When the reaction O-Nb(OEt)4* + H2O → O-Nb(OH)(OEt)3* + EtOH (co-reactant's ligand exchange; following O-H* + Nb(OEt)5 → O-Nb(OEt)4* + EtOH; the grafted Nb is bonded to one O and one OH of the surface) on low-cristobalite SiO₂(101) carrying 4.9 single (Q³) SiOH groups per 100 Å² (1.63 nm² cell) is calculated with r²SCAN+rVV10, the zero-point correction to the activation barrier (from the adsorbed state) is -0.09 eV, the zero-point correction to the transition-state energy (relative to the separated reactants) is 0.02 eV, the zero-point correction to the adsorption energy before reaction is 0.12 eV and the zero-point correction to the reaction energy (from the separated reactants to the separated products) is 0.08 eV. We ran r²SCAN+rVV10 on the etch step (*Ge)2(*GeH)Ge(SH) + HBr(g) → (*Ge)2(*GeH)GeBr + H2S(g) (HBr replacing SH) on Ge(100)-(2×1) surface with one SH and one H per dimer (all SH on the same side of the dimer row) (at the Ge that starts bonded to S at 2.27, Ge at 2.45, Ge at 2.46 and Ge at 2.51 Å, whose 2.27 Å bond breaks, 1.28 nm² cell) and found that its zero-point correction to the activation barrier (from the adsorbed state) is 0.02 eV, its zero-point correction to the transition-state energy (relative to the separated reactants) is 0.06 eV, its zero-point correction to the adsorption energy before reaction is 0.04 eV and its zero-point correction to the reaction energy (from the separated reactants to the separated products) is 0.01 eV. We ran r²SCAN+rVV10 on the reaction SiH2(g) + CH3* → CH2(SiH3)* (insertion in a surface bond) at a surface Si atom on otherwise H-capped (11-20) surface of the 4H polytype of SiC (a neighbouring C bears H, 1.07 nm² cell) and found that its zero-point correction to the activation barrier (from the adsorbed state) is -0.06 eV, its zero-point correction to the transition-state energy (relative to the separated reactants) is 0.01 eV, its zero-point correction to the adsorption energy before reaction is 0.07 eV and its zero-point correction to the reaction energy (from the separated reactants to the product) is 0.10 eV. When the etch step Br2(g) → Br (on 1 O) + Br (on 1 Sn) (Br2 breaking its Br-Br bond) on clean (110) face of SnO₂ in the tetragonal rutile structure (1.29 nm² cell) is calculated with r²SCAN+rVV10 (remark: may be too low, as electrons may enter the slab's coarsely sampled conduction band; sensitive to the slab's thickness), the zero-point correction to the activation barrier (from the adsorbed state) is -0.01 eV and the zero-point correction to the transition-state energy (relative to the separated reactants) is 0.01 eV. We ran r²SCAN+rVV10 on the etch step (*N)2(*NH)Si(NH2) + HF(g) + HF(g) → (*N)(*NH)SiF(NH2) + *NH + HF(g) (HF breaking the Si-N back bond (to *N), with a second HF as the proton's relay) on a-Si₃N₄ surface at coverages of 4.3 nm⁻² for NH₂ and 4.3 nm⁻² for NH (at the Si that starts bonded to N at 1.71, N at 1.71, N at 1.81 and N at 1.85 Å, whose 1.81 Å bond breaks, 1.16 nm² cell) (remark: a proton is already shared or passed in the adsorbed state; one patch of a glass that a learned potential made; one site of one small amorphous model; the surface is metastable, as it has a lower form) and found that its zero-point correction to the activation barrier (from the adsorbed state) is 0.05 eV and its zero-point correction to the co-adsorption energy of both molecules before reaction is 0.19 eV. When the etch step (*Si)2(*SiBr)SiBr + H2O(g) + H2O(g) → (*Si)2(*SiBr)Si(OH) + HBr(g) + H2O(g) (H2O replacing Br, with a second H2O as the proton's relay) on Si(100)-(2×1), with one Br on each dimer atom (1.18 nm² cell) is calculated with r²SCAN+rVV10, the zero-point correction to the activation barrier (from the adsorbed state) is 0.02 eV, the zero-point correction to the transition-state energy (relative to the separated reactants) is 0.14 eV, the zero-point correction to the co-adsorption energy of both molecules before reaction is 0.12 eV and the zero-point correction to the reaction energy (from the separated reactants to the separated products) is -0.07 eV. We ran r²SCAN+rVV10 on the reaction O-H* + Si2Cl6 → O-Si(SiCl3)Cl2* + HCl (first ligand exchange; SiCl3 = trichlorosilyl) on hydroxylated h-La₂O₃(0001) with 10.0 OH/nm² (1.20 nm² cell) (remark: the saddle covers only part of the step; the saddle may be that of another motion) and found that its zero-point correction to the activation barrier (from an intermediate) is -0.01 eV and its zero-point correction to the transition-state energy (relative to the separated reactants) is 0.06 eV. When the etch step (*Ge)2(*SiH)Ge• + NF3(g) → (*Ge)2(*SiH)GeF + NF2(g) (the dangling bond taking F from NF3) on (100)-oriented Si₀.₅Ge₀.₅ with a 2×1 surface whose dimer atoms each carry one H (1.22 nm² cell) is calculated with r²SCAN+rVV10 (remark: one random arrangement of the alloy), the zero-point correction to the activation barrier (from the adsorbed state) is -0.05 eV, the zero-point correction to the transition-state energy (relative to the separated reactants) is -0.04 eV, the zero-point correction to the adsorption energy before reaction is 0.02 eV and the zero-point correction to the reaction energy (from the separated reactants to the separated products) is -0.05 eV. We ran r²SCAN+rVV10 on the ligand transfer F* + Ga(NMe2)3 → NMe2* + GaF(NMe2)2, which hands NMe2 to a top In atom (originally bonded to 3 O and 3 F) on fluorinated In₂O₃(111) surface of the bixbyite phase at a F coverage of 3.4 nm⁻² (1.78 nm² cell) (remark: the reagent may bind far more strongly at the surface's O) and found that its zero-point correction to the activation barrier (from the adsorbed state) is -0.03 eV and its zero-point correction to the adsorption energy before reaction is 0.01 eV. When the etch step *Al + *OH + HCl(g) → *Al-Cl + H2O(g) (HCl turning OH into H2O) on α-Al₂O₃(0001) hydroxylated to 5.1 terminal OH and 5.1 bridging OH per nm² (1.37 nm² cell) is calculated with r²SCAN+rVV10 (remark: the saddle covers only a later part of the step), the zero-point correction to the activation barrier (from the start of the path) is 0.03 eV and the zero-point correction to the transition-state energy (relative to the separated reactants) is 0.14 eV. When the reaction N-TiCl3* + NH3 + NH3 → N-TiCl2(NH2)* + NH3·HCl (co-reactant's ligand exchange; following N-H* + TiCl4 → N-TiCl3* + HCl; the grafted Ti is bonded to one N and two NH of the surface) on TiN(111), with a full layer of NH in the places of the next N (0.93 nm² cell) is calculated with r²SCAN+rVV10 (remark: the saddle covers only a later part of the step; the saddle covers only part of the step; the saddle may be that of another motion), the zero-point correction to the activation barrier (from the adsorbed state) is 0.02 eV and the zero-point correction to the transition-state energy (relative to the separated reactants) is 0.17 eV. When the ligand transfer F* + In(CH3)3 → CH3* + InF(CH3)2, which hands CH3 to a top Hf atom (originally bonded to 6 F) on HfF₄(100) (1.52 nm² cell) is calculated with r²SCAN+rVV10, the zero-point correction to the activation barrier (from the adsorbed state) is -0.01 eV, the zero-point correction to the transition-state energy (relative to the separated reactants) is 0.09 eV, the zero-point correction to the adsorption energy before reaction is 0.1 eV and the zero-point correction to the reaction energy (from the separated reactants to the separated products) is -0.02 eV. We ran r²SCAN+rVV10 on the reaction In(CH3)3(g) → In(CH3)2* + CH3* (dissociative adsorption; In(CH3)2 goes to the P atom and CH3 to the In atom) at two top atoms that face each other across a trough (bare In and bare P) on adsorbate-free InP(110) (1.47 nm² cell) (remark: the saddle covers only a later part of the step; the saddle may be that of another motion) and found that its zero-point correction to the activation barrier (from the start of the path) is -0.01 eV and its zero-point correction to the transition-state energy (relative to the separated reactants) is 0.01 eV. When the etch step *ReF4 + *F → ReF5(g) (the Re is an adatom, and takes F from the terrace) on Re(0001) with a terrace F density of 3.8 per nm² (1.05 nm² cell) is calculated with r²SCAN+rVV10, the zero-point correction to the activation barrier is 0.00 eV. When the ligand transfer F* + SiCl(CH3)3 → Cl* + SiF(CH3)3, which hands Cl to a top Sc atom (originally bonded to 5 F) on 5-fold site on the ScF₃(100) surface (1.62 nm² cell) is calculated with r²SCAN+rVV10, the zero-point correction to the activation barrier (from the adsorbed state) is -0.01 eV, the zero-point correction to the transition-state energy (relative to the separated reactants) is -0.01 eV, the zero-point correction to the adsorption energy before reaction is 0 eV and the zero-point correction to the reaction energy (from the separated reactants to the separated products) is 0.02 eV. When the reaction H2O(g) → OH* + H* (dissociative adsorption) at two atoms of one trimer (bare As and bare As) on InAs(111)B-2×2 free of foreign adsorbates (1.92 nm² cell) is calculated with r²SCAN+rVV10, the zero-point correction to the activation barrier (from the adsorbed state) is -0.01 eV, the zero-point correction to the transition-state energy (relative to the separated reactants) is 0.04 eV, the zero-point correction to the adsorption energy before reaction is 0.05 eV and the zero-point correction to the reaction energy (from the separated reactants to the product) is -0.01 eV. When the reaction O-H* + HfCl4 → O-HfCl3* + HCl (first ligand exchange) on hydroxylated HfO₂ (monoclinic) (-111), 2.3 terminal + 2.3 bridging OH/nm^2 (1.31 nm² cell) is calculated with r²SCAN+rVV10 (remark: other bonds change too), the zero-point correction to the activation barrier (from the adsorbed state) is -0.09 eV and the zero-point correction to the adsorption energy before reaction is 0.02 eV. We ran r²SCAN+rVV10 on the reaction N-H* + MoO2Cl2 → N-MoO2Cl* + HCl (first ligand exchange) on θ-phase TaN(0001) with one monolayer of NH occupying the lattice sites of the next N layer (0.89 nm² cell) (remark: a structure isn't fully relaxed; its electronic state is in doubt) and found that its zero-point correction to the activation barrier (from the adsorbed state) is -0.14 eV and its zero-point correction to the adsorption energy before reaction is -0.01 eV. We ran r²SCAN+rVV10 on the reaction Ga(CH3)2* → GaCH3* + CH3* (decomposition of an adsorbed fragment; the group's CH3 moves to a surface Al atom that is three or more bonds from its site, and its Ga atom bonds to a surface N atom that is two bonds from its site) at two bonded surface atoms (Al-H and N-Ga(CH3)2) on otherwise clean (10-10)-oriented AlN surface (1.23 nm² cell) and found that its zero-point correction to the activation barrier is -0.04 eV and its zero-point correction to the reaction energy is -0.03 eV. When the etch step CCl4(g) → CCl3 (on 2 Rh) + Cl (on 3 Rh), where the CCl3 is held only through its Cl, with no bond from its C to the surface (CCl4 breaking its C-Cl bond) on clean Rh(111) surface (0.99 nm² cell) is calculated with r²SCAN+rVV10 (remark: r2SCAN+rVV10's magnetism here may be an artefact), the zero-point correction to the activation barrier (from the adsorbed state) is -0.02 eV, the zero-point correction to the transition-state energy (relative to the separated reactants) is -0.03 eV and the zero-point correction to the adsorption energy before reaction is -0.01 eV.